atomic H adsorbed on Si-terminated Mo3Si(110) precovered with 17.7 Mo per nm², 1.35 nm² cell by rev-vdW-DF2 => shortest bond from adsorbate H to surface Mo 1.93 Å
H₂ on the (321) surface of molybdenum precovered with 3.0 (CH₃)₃CN species per nm², A = 1.67 nm² by rev-vdW-DF2 (remark: the layer rearranges into a higher form than its reference, and a lower one may exist; an adsorbed state may be short-lived; it may split as it lands; the layer has a lower arrangement that the search missed; the search may have missed a lower arrangement of the layer) => shortest bond from adsorbate H to surface Mo 1.89 Å, H-H bond length within the adsorbate 0.90 Å